Calculated properties

Formula & Space group & Case & Theory & Energy relative to the unstrained cell [meV/atom] & Mean in-plane stress, positive in tension [GPa] \\
\hline
ScZrTaO$_{6}$ & P4$_{2}$nm, tetragonal & +2.4% biaxial strain in the (001) plane & MACE-MPA-0+D3(BJ) (machine-learned potential) & 14.69 & 7.681 \\